formula & space group & case & method & remark & result \\
\hline
trigonal PbLaCsF$_{6}$ & P31c & P3 site ordering, fraction of unlike pairs = 100% & PBEsol & doubtful & hole effective mass (harmonic mean over directions) 8.482 mₑ \\
tetragonal MnCaAsH & P4/nmm & at a pressure of 5 GPa & HSE06 & - & magnetic moment per atom 0.64 μB per atom \\